| compound | space group | functional | remark | mh* along the heaviest direction [m₀] |
|---|---|---|---|---|
| GaGeS | R-3m, #166 | r2SCAN+rVV10 | or more | 50 |